Simulation summary

When the Pd-In compound Pd4In (space group I4/m) is calculated with r2SCAN, the net moment is 0.0 μB per atom.